First-principles data

The reaction O-H* + HfCp(NMe2)3 → O-Hf(C5H5)(NMe2)2* + HNMe2 (HfCp(NMe2)3 = (cyclopentadienyl)tris(dimethylamido)hafnium) at a full inhibitor layer of benzotriazole (bound by benzotriazole + OH* → C6H4N3* + H2O; 2.1 per nm²) on amorphous SiO2 film surface with an areal OH density of 4.1/nm² (1.45 nm² of surface per supercell) was studied in rev-vdW-DF2//r²SCAN+rVV10 (remark: not checked against measurements; from a constrained structure, not a true saddle; one patch of a glass that a learned potential made; the slab has a lower form; the top may be a constrained point on the way into the layer), where its apparent barrier (transition state vs. separated reactants) equals -0.48 eV and its ΔE‡ shift of the TS level by the inhibitor (inhibited − uninhibited, best site on each) equals 0.98 eV.